| Compound | System | Method | Remark | ΔE<sub>B</sub>(Al 2p) referenced to the average line position inside the a-Al<sub>2</sub>O<sub>3</sub> layer without the defect [eV] |
|---|---|---|---|---|
| amorphous Al2O3 on amorphous InGaZnO4 | Al atom (bonded to 4 O at 1.76 to 1.83 Å; 2.7 Å from the defect's centre; 1.7 Å into the amorphous Al2O3 from the interface) at an O vacancy with added N (charge +4; spin moment 1 μB; 0.4 Å into the amorphous Al2O3 from the interface) in a stack | HSE06 ΔSCF | atoms' shifts narrowly missed their lab check; one small model of the interface; the mean of any spin-split line; includes a wider rearrangement of the stack; an unsure alignment; atoms move off their sites; the passivant doesn't stay bonded at the defect; the frozen core made Al's shifts 12% off in test molecules | 1.87 |